Crystal  Symmetry  Case  Theory  Volume [Å³ per atom]
La₄SeS₃O₄  Cm  at 4 GPa  PET-MAD-S 1.6 (machine-learned potential)  19
Na₃Ba₃Sb₂Bi  P6̄2m  -  r²SCAN  36
Pt₂Ni₃Al₅  P2/m  +1.2% uniaxial strain along [001]  r²SCAN  13
CsIBr₆  C2/m  -  r²SCAN  41